Calculated properties

amorphous In-Ga-Zn oxide (In:Ga:Zn = 5:1:6), O atom (bonded to 2 In, 1 Ga and 1 Zn; 3.48 Å from the defect) at an O vacancy (charge 0; the missing O was bonded to 2 In, 1 Ga and 1 Zn; nearest metals Ga at 1.6 Å, In at 1.8 Å, Zn at 2.3 Å, In at 2.7 Å and In at 3.5 Å) by DFT-r2SCAN (remark: not checked against measurements; a learned potential made the glass; with the core hole its sign may differ) -> initial-state contribution to the O 1s binding energy shift from the average over O atoms in the defect-free film 0.24 eV, ΔE<sub>B</sub>(O 1s, initial state) with respect to the same site in the defect-free cell -0.31 eV
amorphous phase of In-Ga-Zn-O with 1:1:4 cation stoichiometry, O atom (bonded to 1 In and 2 Ga; 2.36 Å from the defect) at interstitial H (charge -1; as a hydroxyl; nearest metals Zn at 2.4 Å, Zn at 2.4 Å, Ga at 3.1 Å, In at 3.4 Å and Ga at 3.4 Å) by DFT-r2SCAN (remark: such values missed their lab check; a learned potential made the glass; metals trap two of the electrons, and in HSE06 such forms are almost never as stable as charge +1) -> ¹⁷O QCC (C_Q) 4.40 MHz, quadrupolar asymmetry 0.61
reaction Ru(tmm)(CO)3(g) + 1/2 Si2H6(g) → RuSi(s) + 2 C2H4(g) + 3 CO(g) + 1/2 H2(g), tmm: trimethylenemethane by optB88-vdW//rev-vdW-DF2 (remark: this method missed its lab check, putting depositions too far uphill) -> electronic reaction energy ΔE<sub>r</sub> 1.37 eV, free energy change of the reaction at 200 °C, 1 bar of each gas -1.51 eV, free energy change of the reaction at 300 °C, 1 bar of each gas -2.08 eV, free energy change of the reaction at 400 °C, 1 bar of each gas -2.64 eV
a free-standing (110) film of 5 cation layers cut from polar orthorhombic (Pmn21) HfO2, indexed on a 3.4 × 5.1 × 3.8 Å cell, with 4 H2O taken up on each face per 47 Å² cell by LDA on r2SCAN+rVV10 geometries (remark: not checked against measurements) -> total energy referenced to the bulk monoclinic (P21/c) crystal and isolated H<sub>2</sub>O molecules at T = 0 K -127.8 meV per cation, energy of the parent bulk crystal relative to the bulk monoclinic (P21/c) phase 101.0 meV per cation
N on O's site in amorphous In-Ga-Zn oxide (In:Ga:Zn = 4:1:1), at an O site originally bonded to Ga at 1.82 Å, In at 2.11 Å, In at 2.17 Å by DD-PBE0 (remark: a learned potential made the glass; not checked against measurements, and a related check on crystals missed; one site in one model) -> energy of reaction of ½N<sub>2</sub> with the oxygen vacancy of charge 0 to give a filled site of charge -1 (Fermi level at the bottom of the conduction band, negative if energetically favourable) 0.64 eV, energy of reaction of ½N<sub>2</sub> with the oxygen vacancy of charge +2 to give a filled site of charge -1 (Fermi level at the bottom of the conduction band, negative if energetically favourable) 0.82 eV
amorphous SiO2 with 4.1 OH per nm², etch step (*O)Si(OH)3 + H2O(g) → *OH + Si(OH)4(g) (H2O breaking the last Si-O back bond; once the site has reacted with 1 H2O), at a site where one Si atom starts bonded to O at 1.61, O at 1.62, O at 1.63, O at 1.64 Å, 1.45 nm² cell by RPBE//r2SCAN+rVV10 (remark: r2SCAN+rVV10 missed its lab check on barriers; a higher saddle may lie on the way; one patch of a glass that a learned potential made; one site of one small amorphous model; the surface is metastable, as it has a lower form) -> reaction barrier with respect to the adsorbed reactant 1.69 eV, E<sub>TS</sub> relative to the separated reactants 1.34 eV, transition-state energy relative to the adsorbed products 1.71 eV, max_(i<j) (E<sub>j</sub> − E<sub>i</sub>) along the reaction path, including desorption 1.69 eV
CaCoSi (P4/nmm), r2SCAN structure by HSE06 + Boltzmann transport with a constant relaxation time (remark: the same calculation in r2SCAN missed its lab check on Hall coefficients for a constant mean free path; without dispersion, so weakly bound layers or chains may lie too far apart) -> ordinary Hall coefficient R<sub>0</sub> at 295 K in a weak field parallel to a (negative for electron-like carriers) 2.44 ×10⁻¹⁰ m³/C, ordinary Hall coefficient R<sub>0</sub> in the low-field limit (T = 295 K, H ∥ c, negative for electrons) 2.73 ×10⁻¹⁰ m³/C, direction-averaged ordinary low-field Hall coefficient R<sub>H</sub> at 295 K (negative for electrons) 2.53 ×10⁻¹⁰ m³/C
gas-phase reaction SiMe(OMe)3 → SiHMe(OMe)2 + HCHO by transition-state theory on CCSD(T)//PBE0-D3(BJ) (remark: not checked against measurements) -> decadic logarithm of k∞ in s⁻¹ at a temperature of 200 °C -22.2, decadic logarithm of k∞ in s⁻¹ at a temperature of 300 °C -16.1, decadic logarithm of k∞ in s⁻¹ at a temperature of 400 °C -11.8